In the lab, ZnGeP2 (I-42d) shows a refractive index of 3.23 (single crystal, at 1060 nm, in the basal plane, 293 K) and a refractive index of 3.17 (single crystal, at 3000 nm, along c). When chalcopyrite ZnGeP2 (I-42d) is calculated with DFT (r2SCAN), the ordinary refractive index is 3.239 and the refractive index for light polarized along the c axis is 3.277. In experiments on PbZrO3 (Pbam), the electronic permittivity is 4.8 and the refractive index is 2.16 (at 589 nm, least principal value). We ran hybrid DFT (HSE06) on PbZrO3 (Pba2) and found that its optical dielectric constant is 5.11, its refraction index is 2.26, its refractive index anisotropy (Δn) is 0.029, its below-gap reflectance is 0.149 and its electronic polarizability is 10.1 Å³ per formula unit. When CaYAgTe2Se (Cmcm) is calculated with r2SCAN+rVV10, the mean onsite force constant of the silver atoms is 63 N/m, the mean onsite force constant of the calcium atoms is 37 N/m, the mean onsite force constant of the yttrium atoms is 93 N/m, the mean onsite force constant of the tellurium atoms is 85 N/m and the mean onsite force constant of the selenium atoms is 92 N/m. We ran r2SCAN+U on monoclinic Fe₂Ge₃O₈ (C2/m) and found that its Fe root mean square displacement (1D RMSD) at 298 K is 0.075 Å, its Ge root mean square displacement (1D RMSD) at 298 K is 0.061 Å and its O root mean square displacement (1D RMSD) at 298 K is 0.071 Å. We ran r2SCAN+U on orthorhombic LaCoB₃O₇ (Cmme) and found that its phonon free energy at 50 K is 104 meV per atom, its phonon free energy at 100 K is 103 meV per atom, its phonon free energy at 200 K is 98 meV per atom, its phonon free energy at 298 K is 88 meV per atom, its phonon free energy at 600 K is 29 meV per atom and its phonon free energy at 1000 K is -99 meV per atom. When n-type conduction in orthorhombic Hg₄Se₃S (Pmn2₁) is calculated with r2SCAN+SOC (remark: The undoped crystal's own electrons and holes change the coefficient by 10 μV/K or more up to 10¹⁸ per cm³ at 300 K, up to 10¹⁹ at 600 K and up to 10¹⁹ at 900 K, and the second set's often at heavier doping and lower temperature too. Those values hang on the gap, and on giving electrons and holes the same relaxation time. r2SCAN usually makes a gap too narrow. HSE06 gives these bands a gap of 0.01 eV), the absolute Seebeck coefficient S(T = 900 K) at doping level N = 1e+18 cm⁻³ is -65 μV/K, the absolute Seebeck coefficient S(T = 900 K) at doping level N = 1e+19 cm⁻³ is -77 μV/K and the absolute Seebeck coefficient S(T = 900 K) at doping level N = 1e+20 cm⁻³ is -61 μV/K. When monoclinic SrCaTi₂Ge₂O₁₀ (P2₁) is calculated with DFT (r2SCAN), the square root of the a-axis mean-square displacement of Ti at 298 K is 0.071 Å, the root-mean-square displacement of titanium atoms along b at 298 K is 0.068 Å, the root-mean-square displacement of titanium along the c axis at 298 K is 0.069 Å, the square root of the a-axis mean-square displacement of Ge at 298 K is 0.063 Å, the root-mean-square displacement of germanium atoms along b at 298 K is 0.061 Å and the root-mean-square displacement of germanium along the c axis at 298 K is 0.068 Å. When monoclinic Cu₂HgSiSe₃S (Cm) is calculated with DFT (r2SCAN), the mean onsite force constant of the copper atoms is 59 N/m, the mean onsite force constant of the mercury atoms is 64 N/m, the mean onsite force constant of the silicon atoms is 228 N/m, the mean onsite force constant of the selenium atoms is 140 N/m and the mean onsite force constant of the sulfur atoms is 152 N/m.